First-principles data

α-cristobalite SiO2(101) with 4.9 single silanols per nm², band of the Si-O stretch of OH bonded to Si (mixed with the motion of the slab's own bonds; the higher in wavenumber of 2 such; 2 modes per cell) at the reacting site after the step O-Ru(C5H5)* + HCOOH → O-Ru(O2CH)* + CpH (earlier: RuCp2 binds at O-H and loses Cp as CpH), 1.6 nm² cell / rev-vdW-DF2 (remark: the product may have lower forms) / mean length of the stretching bonds 1.629 Å
monoclinic hafnium oxide, Sr(Hf)-F(O) pair, charge 0, spin 1/2, on the O site with 3 Hf at a mean 2.08 Å, about C1 symmetry, nucleus: Sr with 1 F at 2.30 Å and 6 O at 2.31 to 2.47 Å, part of the defect, 2.37 Å from the atom with the most spin / DD-PBE0 on HSE06 geometries (remark: this charge is never the stable one) / net spin on the atom (in its Voronoi cell) 0.018 electrons